Computed values

Q: What does PET-OMAD-S (machine-learned potential) give for Ta2NbPd6Al3 (Cmmm)?
A: The ΔE$_{f}$ is -0.61 eV atom⁻¹.

Q: What does RPA@r²SCAN give for TiNb$_{2}$MoN$_{4}$ (P3m1) (remark: doubtful: it includes the strain energy of another functional's geometry)?
A: The ΔE$_{f}$ is -1.02 eV atom⁻¹.

Task: estimate the r2SCAN meta-GGA result for Hf$_{2}$CSb (P6$_{3}$/mmc).
Answer: ΔE$_{f}$ -0.86 eV atom⁻¹

Q: What does PET-OMat-S (machine-learned potential) give for LaCu$_{4}$ (I4/mmm)?
A: The ΔE$_{f}$ is -0.08 eV atom⁻¹.

Task: estimate the HSE06 hybrid DFT result for NbTiGe (P-62m) (remark: doubtful: it includes the strain energy of another functional's geometry).
Answer: ΔE$_{f}$ -0.67 eV atom⁻¹

Task: estimate the rev-vdW-DF2 result for wurtzite beryllium selenide.
Answer: ΔE$_{f}$ -0.83 eV atom⁻¹

Task: estimate the SCAN result for matlockite-type BaFI (P4/nmm) (remark: doubtful: it includes the strain energy of another functional's geometry).
Answer: ΔE$_{f}$ -3.25 eV atom⁻¹

Task: estimate the r²SCAN+rVV10 result for Ta$_{2}$GaB (R3m) (remark: doubtful: it includes the strain energy of another functional's geometry).
Answer: ΔE$_{f}$ -0.51 eV atom⁻¹